Calculated properties

When HfTiNbPd in P4mm is calculated with HSE06 hybrid DFT, the density of states within about 0.2 eV of the Fermi level is 0.665 states/eV per atom and the mean Fermi velocity is 5.192 10⁵ m/s.
When a Te_Mg center in normal spinel magnesium aluminate (substitution level 1/8) is calculated with HSE06 hybrid DFT, the calculated widest gap near the Fermi level is 3.383 eV and the calculated gap between filled and empty levels is 3.383 eV.
We ran HSE06 hybrid DFT on the (100) face of TaMo₆ in I4/mmm (film 4.7 angstroms in thickness) and found that its density of states within about 0.2 eV of the Fermi level is 0.664 states/eV per atom.
We ran DFT (PBEsol) on a Se_Te center (7-fold site) in CuAu₂Te₄ in C2/m (substitution level 1/16) and found that its lattice constant a is 12.74 Å, its lattice constant b is 4.214 Å, its lattice constant c is 7.410 Å, its mean distance from the doped site to its 7 nearest neighbours is 2.990 Å and its change in volume per atom is -0.654 %.
We ran r2SCAN+rVV10 on Zn₂TeSe in P4mm and found that its density is 5.644 g/cm³, its mean distance to the nearest neighbour is 2.565 Å, its mean distance from Te to its 4 nearest neighbours is 2.671 Å and its mean distance from Se to its 4 nearest neighbours is 2.530 Å.
When an Al_Zn center in Cu₂ZnSiSSe₃ in Cm (substitution level 1/4) is calculated with SevenNet-0 (machine-learned potential), the substitution energy is -0.16 eV.
When an Au_Mo center in MoAl₅ in P6₃22 (substitution level 1/8) is calculated with DFT (PBEsol), the density of states within about 0.4 eV of the Fermi level is 0.243 states/eV per atom.
When a Zn_Cu× center in kapellasite (H₆Cu₃ZnO₆Cl₂) (36-atom supercell, elemental reference states) is calculated with SevenNet-0 (machine-learned potential), the defect formation energy is -1.84 eV.
We ran DFT (PBEsol) on Sn substituting for Ga in Ti2GaC MAX phase in P63/mmc (1 in 8) and found that its substitution energy is -0.29 eV.
When a C_O center in MgLa₂GeO₆ in R-3 (C doping level: 8.33%) is calculated with DFT (PBEsol), the calculated gap between filled and empty levels is 0.276 eV.
We ran MACE-MPA-0 (machine-learned potential) on a v_Cl× center in Ba₄As₂ClI in P2/m (32-atom supercell, elemental reference states) and found that its defect formation energy is 4.30 eV.
When silver metaborate (AgBO₂) in I-42d is calculated with DFT (PBEsol), the elastic constant C33 is 269.6 GPa, the elastic constant C44 is 94.18 GPa, the Poisson's ratio (Hill average) is 0.323, the longitudinal speed of sound in a polycrystal is 6.831 km/s, the transverse speed of sound in a polycrystal is 3.493 km/s and the elastic Debye temperature is 557.4 K.
When a Tiᵢ× center in titanium dibromide (TiBr₂) in C2/m (36-atom supercell, Ti-rich conditions) is calculated with SevenNet-0+D3(BJ) (machine-learned potential), the defect formation energy is 1.20 eV.
We ran MACE-MPA-0 (machine-learned potential) on Al₄GaB₅P₈As₂ in Cm and found that its bulk modulus is 92 GPa.
When Mg2Cd4Se3S2Te in Cm is calculated with PBEsol+D3(BJ) (remark: doubtful: it includes the strain energy of another functional's geometry), the energy of mixing from Mg2Cd4Se5Te and Mg2Cd4S5Te in the Cm structure is -3.119 meV/atom.
We ran r2SCAN meta-GGA on a neutral Pb vacancy (site 4 of 4) in Pb6Se5Te in Pmmm (24-atom cell, from the pure elements) and found that its defect formation energy is 2.52 eV.
When the (311) face of Cu3Au-type NbIr₃ (film 3.5 angstroms in thickness) is calculated with BLYP, the calculated band gap is 0.00 eV.
We ran DFT-LDA on the (11-20) face of Sc₄SnBiN₂ in P-6m2 (film 5.0 angstroms in thickness) and found that its density of states within about 0.2 eV of the Fermi level is 0.945 states/eV per atom.
We ran r2SCAN meta-GGA on MgAgBi in F-43m and found that its density of states within about 0.2 eV of the Fermi level is 0.178 states/eV per atom and its mean Fermi velocity is 8.217 10⁵ m/s.
We ran DFT (PBEsol) on the (10-10) face of CoNi₂Ga₆ in P-3m1 (film 13.8 angstroms in thickness) and found that its work function is 4.45 eV.
We ran PBEsol+D3(BJ) on In₄AlN₅ in I-4m2 (remark: doubtful: it includes the strain energy of another functional's geometry) and found that its energy of formation is -0.33 eV per atom.
When CoNiB₂ in C2/m is calculated with PET-OMat-S (machine-learned potential), the bulk modulus is 274 GPa.
We ran optB88-vdW on the (010) face of Ca₃PdCu in P2₁/m (film 8.3 angstroms in thickness) and found that its surface energy is 0.97 J/m².
When Ta₃Mo₂Fe in P4/mmm is calculated with PET-OMat-S (machine-learned potential), the volume is 16.1 Å³ per atom.